First-principles data

| Compound | System | Functional | Remark | Reaction threshold energy from thermochemistry at 0 K [eV] |
|---|---|---|---|---|
| the gas-phase dissociative electron attachment e⁻ + Rh(NH2)(OAc)2 → Rh(NH2)(OAc)⁻ (rearranged) + OAc | - | PBE0-D3(BJ)//ωB97X-D3(BJ) | not checked against measurements | 1.44 |
| gas-phase DI channel e⁻ + HfOF → 2e⁻ + HfF⁺ + O | - | r2SCAN-D4//ωB97X-D3(BJ) | not checked against measurements | 14.67 |
| gas-phase dissociative ionization e⁻ + Hf(NH2)2(NMe2)2 → Hf(NH2)2(NMe2) + NMe2⁺ + 2 e⁻ | - | PBE0-D3(BJ)//ωB97X-D3(BJ) | not checked against measurements; a ground state's spin is unsure; the ion is taken intact, though it has a lower isomer | 12.56 |
| the gas-phase dissociative electron attachment e⁻ + SiF3(OMe) → SiF3⁻ + OCH3 | - | r2SCAN-D4//ωB97X-D3(BJ) | not checked against measurements | 2.88 |
| gas-phase dissociative electron attachment e⁻ + SnMe(NMe2)3 → SnMe(NMe2)2⁻ + NMe2 | - | ωB97M-V//ωB97X-D3(BJ) | not checked against measurements | 0.55 |
| the gas-phase dissociative electron attachment e⁻ + TaH2Cl3 → TaH2Cl2 + Cl⁻ | - | PBE0-D3(BJ)//ωB97X-D3(BJ) | not checked against measurements | 0.68 |
| gas-phase dissociative ionization e⁻ + Et2S2 → CH3CH2SSCH2 + CH3⁺ + 2 e⁻ | parent molecule: diethyl disulfide | ωB97M-V//ωB97X-D3(BJ) | not checked against measurements | 13.31 |
| gas-phase dissociative electron attachment e⁻ + i-C3F7 → CF3CCF3 + F⁻ | parent molecule: heptafluoroisopropyl radical | r2SCAN-D4//ωB97X-D3(BJ) | not checked against measurements | 1.78 |
| Br⁻ formation from gas-phase InBr by electron attachment with loss of atomic In | - | CCSD(T)//ωB97X-D3(BJ) | not checked against measurements | 0.56 |
| gas-phase ion-pair dissociation e⁻ + SbF$_{3}$ → SbF$_{2}$⁺ + F⁻ + e⁻ | - | ωB97M-V//ωB97X-D3(BJ) | not checked against measurements | 10.25 |
| the gas-phase dissociative ionization e⁻ + SiH(NHtBu) → SiH⁺ + NHtBu + 2 e⁻ | - | PBE0-D3(BJ)//ωB97X-D3(BJ) | not checked against measurements | 12.29 |
| gas-phase dissociative ionization e⁻ + Ta(iPr)F4 → Ta(iPr)F3 + F⁺ + 2 e⁻ | - | PBE0-D3(BJ)//ωB97X-D3(BJ) | not checked against measurements | 23.36 |
| gas-phase dissociative ionization e⁻ + Mo(PhEt)(CO)3 → Mo(CO)3⁺ + PhEt + 2 e⁻ | PhEt: ethylbenzene | PBE0-D3(BJ)//ωB97X-D3(BJ) | not checked against measurements | 10.77 |
| ionizing electron–Sb(SiH$_{3}$)$_{3}$ collision in the gas phase that yields the Sb(SiH$_{3}$)$_{2}$ cation, a neutral SiH$_{3}$ fragment and 2 free electrons | - | B2GP-PLYP-D3(BJ)//ωB97X-D3(BJ) | not checked against measurements | 10.50 |
| gas-phase reaction e + SbH$_{2}$F → SbH$_{2}$ + F⁺ + 2e | - | ωB97M-V//ωB97X-D3(BJ) | not checked against measurements | 21.72 |
| gas-phase ion-pair formation e⁻ + GaMe3 → GaMe2⁺ + CH3⁻ + e⁻ | - | B2GP-PLYP-D3(BJ)//ωB97X-D3(BJ) | not checked against measurements | 9.09 |
| gas-phase dissociative electron attachment e⁻ + Mo(OMe)4 → Mo(OMe)3 + OCH3⁻ | - | ωB97M-V//ωB97X-D3(BJ) | not checked against measurements; a ground state's spin is unsure | 1.68 |
| the gas-phase dissociative ionization e⁻ + RuCl(OH) → RuCl + OH⁺ + 2 e⁻ | - | ωB97M-V//ωB97X-D3(BJ) | not checked against measurements | 16.60 |
| the gas-phase ion-pair formation e⁻ + FeCp(SiH3)(CO) → Fe(SiH3)(CO)⁺ + Cp⁻ + e⁻ | - | PBE0-D3(BJ)//ωB97X-D3(BJ) | not checked against measurements; a ground state's spin is unsure | 9.03 |
| electron-induced ion-pair dissociation of gaseous Ir(SiH$_{3}$)(CO) into CO⁺ and Ir(SiH$_{3}$)⁻ | - | r2SCAN-D4//ωB97X-D3(BJ) | not checked against measurements | 14.77 |
| ionizing electron–TeO(OH)$_{2}$ collision in the gas phase that yields the TeO(OH) cation, a neutral OH fragment and 2 free electrons | - | PBE0-D3(BJ)//ωB97X-D3(BJ) | not checked against measurements | 11.88 |
| dissociative electron ionisation of isolated RuO(OH) (products: RuO, OH⁺, 2 e⁻) | - | CCSD(T)//ωB97X-D3(BJ) | not checked against measurements; some of this molecule's thresholds have a large triples correction; a ground state's spin is unsure | 16.89 |
| gas-phase dissociative ionization e⁻ + Ru(EtCp)Me(CO)2 → Ru(EtCp)Me(CO) + CO⁺ + 2 e⁻ | - | r2SCAN-D4//ωB97X-D3(BJ) | not checked against measurements | 16.17 |
| ion-pair production in the gas phase (e + GeF(OH)$_{2}$ → GeF(OH)⁺ + OH⁻ + e) | - | B2GP-PLYP-D3(BJ)//ωB97X-D3(BJ) | not checked against measurements | 10.80 |